Simulation summary

According to transition-state theory on RPBE with PBEsol's prefactor, an isolated Bi adatom at the A step of stepped Ti(0001) (square microfacet) (remark: the same calculation in r2SCAN+rVV10 missed its lab check on barriers; only a scale, as the barrier is under 3 kT) has an adatom jump rate per path on the terrace at 25 °C of 2.7e+11 s⁻¹, an adatom jump rate per path on the terrace at 100 °C of 3.4e+11 s⁻¹, an adatom jump rate per path on the terrace at 250 °C of 4.4e+11 s⁻¹ and an adatom jump rate per path on the terrace at 400 °C of 5.1e+11 s⁻¹.
According to HSE06 on r2SCAN geometries, an O atom (bonded to 4 In; 3.07 Å from the defect) at an O vacancy holding one H (charge -1; as H on metal; the missing O was bonded to 2 In and 1 Ga; nearest metals In at 1.6 Å, Ga at 1.8 Å, In at 2.2 Å, In at 3.5 Å and In at 3.5 Å) in amorphous In-Ga oxide (In:Ga = 2:1) (remark: such values missed their lab check; a learned potential made the glass; it may ionize in a larger cell; metals trap two of the electrons, and in HSE06 such forms are almost never as stable as charge +1) has a ¹⁷O QCC (C_Q) of 2.92 MHz.
At the r2SCAN + Kubo-Greenwood on PBEsol geometries level, a-Al₂La (generated by the melt-quench method, ionic motion neglected) (remark: this method missed its lab check on glasses; a learned potential made the glass) shows a residual resistivity of 175 μΩ-cm.
At the r2SCAN meta-GGA level, a Sn atom occupying a La lattice site in A-lanthanum(III) oxide (net magnetization 0 μB (q = -1), 1 μB (q = -2), metastable geometry for q = -1) (remark: one charge is never the lowest (negative U); one charge would lose its carrier to a band; such values missed their lab check) shows a Franck–Condon shift d_FC in charge state -1, from the geometry of charge state -2 of 1.76 eV, a Huang–Rhys factor for lattice relaxation after the charge-state change -2 → -1, evaluated in charge state -1 of 76, an effective vibrational energy ħΩ of the charge -1 state along the -1/-2 configuration coordinate of 20 meV and an effective vibrational energy ħΩ of the charge -2 state along the -1/-2 configuration coordinate of 13 meV.
According to r2SCAN+rVV10, the band of the Si-O stretch of OH bonded to Si (mixed with the bend of OH bonded to Si; motion of the slab's own bonds; the higher in wavenumber of 2 such; 2 modes per cell) at the reacting site after the step Hf-O-H* + SiMe3(NMe2) → Hf-O-SiMe3* + HNMe2 (earlier: HfCl4 binds at O-H and loses Cl as HCl, then H2O replaces the grafted group's Cl with OH, releasing HCl (three times)) on hydroxylated α-cristobalite SiO₂(101) (single silanols, 4.9 OH/nm²) (supercell cross-section 1.6 nm²) (remark: the product may have lower forms) has an average length of the stretching bonds of 1.617 angstrom, a longitudinal Cartesian force constant between the bonded atoms of 28.0 eV/Å² and a fraction of the band's vibrational character from the assigned motion of 53 %.
According to ωB97X-D3(BJ), the gas-phase transition state leading from Ru(CO)₃ and HF to the oxidative-addition product RuHF(CO)₃ (singlet pathway) has an imaginary frequency magnitude of 1194 cm⁻¹ and a Hirshfeld partial charge summed over the first reactant's atoms of 0.20 e.
At the r2SCAN molecular dynamics level, a struck P lattice atom in cubic indium(III) phosphide (F-43m) (PKA bonded to 4 In, 144-atom supercell, T = 0 K, recoil about 3° off [111] and 68° from the direction to a bonded neighbor, impact parameter 2.2 Å with the In atom 4.4 Å ahead, single trajectory at a PKA energy of 9.09 eV) shows an E_kin of the PKA at 437.81 fs of 0.21 eV.
At the DFT (PBEsol) level, Br in an interstitial position in tetragonal germanium oxide (at the energy minimum of the migration path) (remark: a rival form or path lies close; not checked against measurements) shows a lowest eigenvalue of the elastic dipole tensor in charge state -1, with the Fermi level at the VBM (positive for lattice expansion) of 15.1 eV, a median eigenvalue of P_ij for q = -1 and E_F = E_v (positive = lattice expansion) of 42.2 eV and an elastic dipole tensor, max. principal value (q = -1, E_F at VBM, > 0 for expansion) of 49.5 eV.
At the HISS level, a P atom occupying a N lattice site paired with H in an interstitial position in wurtzite gallium(III) nitride (P6₃mc) (net magnetization 1 μB (q = 0), 0 μB (q = -1), metastable geometry for q = -1) (remark: one charge is never the lowest (negative U); such barriers missed their lab check, and real ones can be far lower) shows a ΔE_b for electron capture, q = 0 (classical, from potential energy curves along the configuration coordinate) of 0.01 eV, an activation barrier for capture of an electron at charge 0, Marcus model of 0.00 eV, a classical hole capture barrier at charge -1 from the configuration coordinate diagram of 1.84 eV and an E_b (Marcus), hole capture, q = -1 of 0.37 eV.
At the PBEsol (partly with r2SCAN force constants) + T-matrix and Boltzmann transport level, V_Te in cubic zinc telluride (F-43m) (charge state +2, free-carrier scattering neglected, defect concentration 1 × 10²⁰ cm⁻³) (remark: the same calculation in r2SCAN missed its lab check on dopants that give free carriers; the defect's scattering is probably a little low; a lower structure may have been missed; this charge state may not be the stable one) shows a k_L (T = 200 K) of 8.38 W/m·K, a k_L (T = 400 K) of 5.48 W/m·K and a k_L (T = 600 K) of 4.11 W/m·K.
At the r2SCAN+rVV10 level, the band of the symmetric Mo-C stretch of C bonded to three Mo and O (one mode per cell) at the reacting site after the step CoCp(CO)2 → Co(C5H5)(CO)* + CO* on pristine Mo(110) (supercell cross-section 1.1 nm²) (remark: the product may have lower forms) shows an average length of the stretching bonds of 2.088 angstrom, a longitudinal Cartesian force constant between the bonded atoms of 10.4 eV/Å² and a fraction of the band's vibrational character from the assigned motion of 71 %.
According to optB88-vdW//rev-vdW-DF2, the surface reaction H₂O* → OH* + H* on the (111) face of rhodium at an initial methylcyclopentadienyl (MeCp) coverage of 1.9 nm⁻² (cell cross-section 1.57 nm^2) (remark: the same calculation in rev-vdW-DF2 missed its lab check on clean surfaces' barriers) has an intrinsic activation energy of the surface step, from the adsorbed reactant of 0.80 eV, a reverse barrier height, E_b,rev, from products at infinite separation on the surface of 0.84 eV and an apparent activation barrier, referenced to the gas-phase reactant of 0.34 eV.